First-principles data

formula & system & theory & Zn-N distance (bond that the reaction forms) [Å] & Zn-N Mayer bond order (bond that the reaction forms) \\
\hline
reactant complex of the gas-phase ligand exchange Hf(N(CH3)2)4 + Zn(C2H5)2 → Hf(N(CH3)2)3(C2H5) + Zn(N(CH3)2)(C2H5) & singlet state & ωB97X-D3(BJ) & 2.37 & 0.16 \\